First-principles data

Task: estimate the r²SCAN result for ordered Cu3Sn0.5Ge0.5(021) (Pmm2, No. 25).
Answer: surface energy 0.99 J/m²

Q: What does GGA-PBEsol give for the (10-12) surface of AlTi4N3 (P63/mmc)?
A: The surface energy is 2.23 J/m².

Task: estimate the r2SCAN+rVV10 result for AgInTe3Zn(010) (C222_1, No. 20).
Answer: surface energy 0.45 J/m²

Q: What does r²SCAN give for AsSc3Te3(100) (I4_132, No. 214)?
A: The surface energy is 0.44 J/m².